First-principles data

Ga₂Si₂O₇ (space group C2/c, monoclinic), point defect Hᵢ; the study of a defect (r2SCAN, against HSE06's band edges); mid-gap defect formation energy in the most favourable chemical-potential limit: 0.55 eV
LiBa₂Mg₂Al₅N₈ (space group P1̄, triclinic); hybrid DFT (HSE06); formation energy: -1.10 eV atom⁻¹
SrTiF₆(100) surface (space group Fm3̄m, cubic); DFT (r2SCAN); VBM depth below vacuum: 9.37 eV
K2Na2TlHg2VS8 (space group P222); r2SCAN+rVV10; mass per unit volume: 4.16 g/cc; atomization energy per atom: 3.20 eV atom⁻¹
SrLa₁₆Au₂₄Al₇ (space group Cm, monoclinic); DFT (r2SCAN); mass per unit volume: 10.21 g/cc; energy relative to competing phases: 39 meV per atom; atomization energy per atom: 4.42 eV atom⁻¹; DOS at the Fermi level: 0.62 per eV per atom
CsTa₁₂Ge₃C₆Cl₆ (space group P6̄2m, hexagonal); DFT (r2SCAN); formation energy: -0.79 eV atom⁻¹
WRe₂I₉ (space group P2₁/m, monoclinic); r2SCAN+rVV10; cell volume per atom: 36.1 Å³ per atom
In₃SbSe₆ (space group C2/m, monoclinic); r2SCAN+rVV10; mass per unit volume: 5.88 g/cc; energy relative to competing phases: 26 meV per atom; atomization energy per atom: 3.25 eV atom⁻¹
defect spinel Zn₂Ti₃O₈, ion: O, by: vacancy, directions: 1; a search for hops corrected in HSE06 (with a learned potential, which alone relaxed some or all structures) (remark: here with no correction for the supercell's size); HSE06 migration energy for vacancy-mediated O diffusion along the most favorable pathway: 0.84 eV
Rb2LiCuGa2Al2S8 (space group C2/c); r2SCANh; calculated Eg^dir: 2.85 eV; mass per unit volume: 3.16 g/cc
Ta3InB3 (space group Imma); DFT (r2SCAN); total magnetic moment per atom: 0.00 μ_B/atom
LiInHfZrS₆ (space group C2/c, monoclinic); hybrid DFT (HSE06); calculated E_gap: 2.12 eV